First-principles data

We ran HSE06 on Mg2CdZn2S5 in #6 (carriers: holes) and found that its smallest eigenvalue of the HSE06 hole effective mass tensor is 0.30 m₀, its assured m*_DOS,h (HSE06) is 1.10 m₀, its hole Fermi surface complexity factor (HSE06) is 1.9, its assured p-type complexity factor at the HSE06 level is 1.9 and its minimum vertical separation between the two highest valence bands near the VBM (HSE06) is 0.13 eV.

We ran HSE06 on Cu2Ga2Si3P4S4 in #81 (carriers: holes) and found that its smallest eigenvalue of the HSE06 hole effective mass tensor is 0.56 m₀, its HSE06 hole effective mass along the heaviest direction is 0.99 m₀, its assured m*_DOS,h (HSE06) is 1.52 m₀, its hole Fermi surface complexity factor (HSE06) is 3.6, its assured p-type complexity factor at the HSE06 level is 3.6 and its minimum vertical separation between the two highest valence bands near the VBM (HSE06) is 0.01 eV.

We ran HSE06 on Tl4ScIn3S8 in Cc (carriers: holes) and found that its smallest eigenvalue of the HSE06 hole effective mass tensor is 1.32 m₀, its HSE06 hole effective mass along the heaviest direction is 1.60 m₀, its assured m*_DOS,h (HSE06) is 1.18 m₀, its hole Fermi surface complexity factor (HSE06) is 0.7, its assured p-type complexity factor at the HSE06 level is 0.7 and its minimum vertical separation between the two highest valence bands near the VBM (HSE06) is 0.03 eV.

When Mg4InSbTe4 in #44 (carriers: holes) is calculated with HSE06, the smallest eigenvalue of the HSE06 hole effective mass tensor is 0.20 m₀, the HSE06 hole effective mass along the heaviest direction is 12.18 m₀, the assured m*_DOS,h (HSE06) is 0.94 m₀, the hole Fermi surface complexity factor (HSE06) is 2.4, the assured p-type complexity factor at the HSE06 level is 2.4 and the minimum vertical separation between the two highest valence bands near the VBM (HSE06) is 0.11 eV.

When MgBeTe2 in Pna21 (carriers: holes) is calculated with HSE06, the smallest eigenvalue of the HSE06 hole effective mass tensor is 0.42 m₀, the HSE06 hole effective mass along the heaviest direction is 1.02 m₀, the assured m*_DOS,h (HSE06) is 0.59 m₀, the hole Fermi surface complexity factor (HSE06) is 0.9, the assured p-type complexity factor at the HSE06 level is 0.9 and the minimum vertical separation between the two highest valence bands near the VBM (HSE06) is 0.04 eV.

We ran HSE06 on Ca2Ag4Sn3GeCl16 in #1 (carriers: holes) and found that its smallest eigenvalue of the HSE06 hole effective mass tensor is 0.40 m₀, its HSE06 hole effective mass along the heaviest direction is 6.58 m₀, its assured m*_DOS,h (HSE06) is 0.90 m₀, its hole Fermi surface complexity factor (HSE06) is 1.6, its assured p-type complexity factor at the HSE06 level is 1.6 and its minimum vertical separation between the two highest valence bands near the VBM (HSE06) is 0.23 eV.

We ran HSE06 on Be2TeSe in #33 (carriers: holes) and found that its smallest eigenvalue of the HSE06 hole effective mass tensor is 0.41 m₀, its HSE06 hole effective mass along the heaviest direction is 1.02 m₀, its assured m*_DOS,h (HSE06) is 0.49 m₀, its hole Fermi surface complexity factor (HSE06) is 0.9, its assured p-type complexity factor at the HSE06 level is 0.9 and its minimum vertical separation between the two highest valence bands near the VBM (HSE06) is 0.10 eV.

We ran HSE06 on Cd2BeSe3 in #36 (carriers: holes) and found that its smallest eigenvalue of the HSE06 hole effective mass tensor is 0.51 m₀, its HSE06 hole effective mass along the heaviest direction is 1.25 m₀, its assured m*_DOS,h (HSE06) is 0.67 m₀, its hole Fermi surface complexity factor (HSE06) is 0.9, its assured p-type complexity factor at the HSE06 level is 0.9 and its minimum vertical separation between the two highest valence bands near the VBM (HSE06) is 0.04 eV.

When MgZnBe2Te4 in #7 (carriers: holes) is calculated with HSE06, the smallest eigenvalue of the HSE06 hole effective mass tensor is 0.39 m₀, the HSE06 hole effective mass along the heaviest direction is 0.99 m₀, the assured m*_DOS,h (HSE06) is 0.50 m₀, the hole Fermi surface complexity factor (HSE06) is 0.9, the assured p-type complexity factor at the HSE06 level is 0.9 and the minimum vertical separation between the two highest valence bands near the VBM (HSE06) is 0.06 eV.

We ran HSE06 on Mg2Al2GeTe3 in #4 (carriers: holes) and found that its smallest eigenvalue of the HSE06 hole effective mass tensor is 0.21 m₀, its HSE06 hole effective mass along the heaviest direction is 40.65 m₀, its assured m*_DOS,h (HSE06) is 1.32 m₀, its hole Fermi surface complexity factor (HSE06) is 4.9, its assured p-type complexity factor at the HSE06 level is 3.9 and its minimum vertical separation between the two highest valence bands near the VBM (HSE06) is 0.25 eV.

We ran HSE06 on SrCu2GeSe2S2 in #152 (carriers: holes) and found that its smallest eigenvalue of the HSE06 hole effective mass tensor is 0.70 m₀, its HSE06 hole effective mass along the heaviest direction is 5.66 m₀, its assured m*_DOS,h (HSE06) is 1.08 m₀, its hole Fermi surface complexity factor (HSE06) is 1.1, its assured p-type complexity factor at the HSE06 level is 1.1 and its minimum vertical separation between the two highest valence bands near the VBM (HSE06) is 0.02 eV.

When Ag2HfI2Cl4 in #13 (carriers: holes) is calculated with HSE06, the smallest eigenvalue of the HSE06 hole effective mass tensor is 0.64 m₀, the valence-band DOS effective mass md* from HSE06 is 1.65 m₀, the assured m*_DOS,h (HSE06) is 1.65 m₀, the hole Fermi surface complexity factor (HSE06) is 1.7, the assured p-type complexity factor at the HSE06 level is 1.7 and the minimum vertical separation between the two highest valence bands near the VBM (HSE06) is 0.39 eV.

When Zn2Al2Te5 in #5 (carriers: holes) is calculated with HSE06, the smallest eigenvalue of the HSE06 hole effective mass tensor is 0.24 m₀, the HSE06 hole effective mass along the heaviest direction is 1.29 m₀, the assured m*_DOS,h (HSE06) is 0.48 m₀, the hole Fermi surface complexity factor (HSE06) is 1.2, the assured p-type complexity factor at the HSE06 level is 1.2 and the minimum vertical separation between the two highest valence bands near the VBM (HSE06) is 0.09 eV.

We ran HSE06 on rock-salt calcium sulfide (carriers: holes) and found that its smallest eigenvalue of the HSE06 hole effective mass tensor is 0.85 m₀, its HSE06 hole effective mass along the heaviest direction is 0.85 m₀, its assured m*_DOS,h (HSE06) is 1.19 m₀, its hole Fermi surface complexity factor (HSE06) is 1.7, its assured p-type complexity factor at the HSE06 level is 1.7 and its minimum vertical separation between the two highest valence bands near the VBM (HSE06) is 0.00 eV.